crystal, space group, method, avg. NN distance at the Cd site (11 neighbors) [Å]
MgCd2Zn6, C2/m, r2SCAN meta-GGA, 2.907